Crystal	Space group	System	Functional	Remark	Result	observed
MgCd₂Te₃	Cc, monoclinic	-	r2SCAN+rVV10	-	net magnetization 0.00 Bohr magnetons per atom	-
NaInS2	R-3m	-	phonons at Γ and the response to a field (r2SCAN+rVV10)	-	static permittivity entered in the AMSET transport calculation 13.1; polar phonon effective energy ħω_eff 38 meV	-
lanthanum beryllate (La₂Be₂O₅)	C2/c, monoclinic	(112) slab	r2SCAN	-	ionization potential (IP) 5.63 eV	-
MgNiMn₃O₈	R3̄m, rhombohedral	-	Boltzmann equation in r2SCAN+U	-	off-diagonal share of the phonon thermal conductivity at 300 K in an r2SCAN+U BTE calculation 1.91 %; mean relative phonon linewidth at 300 K (r2SCAN+U) 0.9 %	-
RaIn₂P₂	P6₃/mmc, hexagonal	-	G₀W₀@r2SCAN, with spin-orbit coupling where it matters, at 300 K	-	m*_DOS (holes, G0W0) 0.21 m₀	-
ScMoO4	P-1	-	r2SCAN	-	calculated EP at the smallest direct gap 0.19 eV	-
Na2U2O7	C2/m	-	r2SCAN	-	density ρ 6.56 g cm⁻³	Na2U2O7 (clarkeite, R-3m): density 6.39 g/cm³
KSi₃As₃	Pbam, orthorhombic	-	DD-RSH-CAM with spin-orbit coupling	-	calculated energy gap 2.22 eV	-
(110) CaCu₂SiSeS₃ surface	Cm, monoclinic	-	r2SCAN	-	surface energy 0.44 J m⁻²	-
Ti₃W₂MoB₄	Amm2, orthorhombic	-	r2SCAN	-	E_f -0.69 eV/atom	-
(022̄1) In₂Te surface	P3̄m1, trigonal	-	r2SCAN+rVV10	-	surface energy 0.40 J m⁻²	-
Ca₃Ga₂Sn₂	Immm, orthorhombic	-	r2SCAN	-	bulk modulus 46 GPa	-
GaSiO₃	P1, triclinic	temperature: 300	Boltzmann equation in r2SCAN	-	κl,avg at T = 300 K (r²SCAN) 1.06 W/m·K; smallest eigenvalue of the κL tensor at 300 K (r2SCAN-BTE) 0.72 W/m·K; lattice thermal conductivity anisotropy ratio κ_max/κ_min at 300 K (BTE, r2SCAN) 2.05; mean fractional phonon linewidth at T = 300 K from r²SCAN Boltzmann transport calculations 5.61 %; off-diagonal fraction κOD/κL at 300 K (BTE, r2SCAN) 46.95 %	-
Li₄Ni₃Mn₅O₁₆	P2/m, monoclinic	-	r2SCAN+U	the magnetic order is undecided	largest atomic magnetic moment 2.64 μ_B; Js 0.65 T; Fermi-level spin polarization magnitude 15 %; FM stabilisation energy against the most favourable competing order -10 meV per magnetic atom	-
(100) Ca₇Tl₂AlO₂ surface	Amm2, orthorhombic	-	r2SCAN+rVV10	-	surface energy 0.97 J m⁻²	-
LiCu₃Ge	P2₁/m, monoclinic	-	r2SCAN	-	bulk modulus 108 GPa	-
(100) Hf₂ZrO surface	Cmmm, orthorhombic	-	r2SCAN	-	surface energy 1.94 J m⁻²	-
Ag₂HgGeSe₃S	P1, triclinic	-	r2SCANh	-	ε_inf 7.76; wavenumber of the lowest optical phonon at the Γ point 23 cm⁻¹; highest Γ-point phonon frequency including LO–TO splitting 380 cm⁻¹	-
YAsP₄	P2₁/m, monoclinic	-	HSE06	-	calculated direct band gap 1.27 eV	-
ScRuSn	I4/mmm, tetragonal	-	r2SCAN	-	net magnetization 0.00 Bohr magnetons per atom	-
Ba2NdSbO6	R-3	-	BSE on r2SCAN	-	O K-edge XLD 0.13 Mb; BSE depth of the lowest-energy O K-edge XAS peak below the CBM 1.4 eV	-
Cr₂Ta₂O₁₁	R3̄m, rhombohedral	-	r2SCAN+U	-	density ρ 4.82 g cm⁻³; decomposition energy (negative if stable) -8 meV/atom	-
Nb₇Mo₅	P4/mmm, tetragonal	-	r2SCAN	-	avg. imaginary dielectric constant from band-to-band transitions (800–2500 nm) 33.8; average C_abs/V of a small sphere in water (λ = 700–1350 nm) 4.1 μm² per μm³; average C_abs/V of a small sphere in water (λ = 400–700 nm) 10.8 μm² per μm³	-
1T-RhTe2	P-3m1	-	Meep, on r2SCAN+D4	-	WGP ER (λ = 248 nm) 18.3 dB; wire-grid transmittance T at λ = 248 nm 43 %	-
HgTeSe₂	C2/m, monoclinic	-	HSE06+D3	-	calculated energy gap 0.88 eV	-
Bi10Te3	R-3m	-	Boltzmann equation in r2SCAN+rVV10	-	off-diagonal fraction κOD/κL at 300 K (BTE, r2SCAN) 8.63 %; mean fractional phonon linewidth at T = 300 K from r²SCAN Boltzmann transport calculations 1.41 %	-
rhombohedral K₂Sn₂O₃	-	-	r2SCAN+rVV10	-	E_f -1.63 eV/atom	-
(013) BaY₂NiO₅ surface	Immm, orthorhombic	-	r2SCAN+U	-	surface energy 1.07 J m⁻²	-
trigonal lanthanum scandium borate	-	temperature: 300	HSE06	-	κL along c at 300 K (HSE06, phonon BTE) 3.58 W/m·K	LaSc3(BO3)4 (phase not stated): thermal conductivity 3.52 W/(m K) (undoped host)
schafarzikite-type zinc antimonite	-	-	phonons at Γ and the response to a field (r2SCAN)	-	static permittivity entered in the AMSET transport calculation 10.9; polar phonon effective energy ħω_eff 45 meV	-
K2GeTe4	P21/c	-	HSE06	-	E_f -0.64 eV/atom	-
Fe₃CoGa	Cm, monoclinic	-	r2SCAN	-	density ρ 8.24 g cm⁻³; decomposition energy (negative if stable) 57 meV/atom; cohesive energy of the solid 4.42 eV/atom; D(EF) 0.44 per eV per atom	-